Simulation summary

When the Zn7CuLi24P4 (0001) surface in P3m1 is calculated with DFT-r2SCAN, the surface energy per unit area is 0.58 J m-2.
We ran DFT-r2SCAN on the Li3LaC3N6 (01-12) surface in R3c (remark: perhaps lowered by a distortion) and found that its surface energy per unit area is 0.46 J m-2.